monoclinic Ba8N4BrClI2 (P2/m, no. 10) / DFT (r2SCAN) (remark: doubtful) / mean electron effective mass: 0.57 m_e